{"compound": "baddeleyite-type hafnium oxide", "system": "hafnium-site barium neighboring hafnium-site tungsten, charge -2, spin 1, about C1 symmetry, nucleus: Hf with 7 O at 2.06 to 2.27 Å, 3.41 Å from the atom with the most spin", "method": "DD-PBE0 on HSE06 geometries", "remark": "hardly checked against measurements for such a metal; the isotropic part lacks core polarization", "isotropic ¹⁷⁷Hf hyperfine coupling a [MHz]": 5.40, "axial ¹⁷⁷Hf hyperfine coupling b (A∥ = a + 2b) [MHz]": -0.19}